Simulation summary

According to HSE06 hybrid DFT, a nanosheet of CoTeBr [C2/m] (2-layer slab) has a calculated band gap Eg of 1.66 eV.
At the r2SCAN meta-GGA level, the α-tungsten trioxide (101) surface [P4/ncc] (11.0 Å slab) shows a calculated band gap Eg of 0.00 eV. Experiment gives bulk WO3 (P21/c) a band gap of 2.68 eV (bulk).
According to HSE06 hybrid DFT, the ordered In0.5Ga0.5Bi (110) surface [C2/m] (4.3 Å slab) has a calculated band gap Eg of 0.00 eV.
According to HSE06+D3(BJ), TaPt2SSe5 [Cm] has a calculated band gap Eg of 0.00 eV.
According to HSE06 hybrid DFT, Nb2ZnAl3 [P6_3/mmc] has a calculated band gap Eg of 0.00 eV.
According to mBEEF, the NaMgCuF6 (11-20) surface [P312] (10.3 Å slab) (remark: doubtful: the run may have ended in a false, metastable or unconverged electronic or spin state) has a calculated band gap Eg of 0.96 eV.
According to PBEsol+DMFT, FeIn2Se4 [I-42m] has a calculated band gap Eg of 0.37 eV.
At the r2SCAN meta-GGA level, the Nb2Mo3 (100) surface [C2/m] (19.4 Å slab) shows a calculated band gap Eg of 0.00 eV.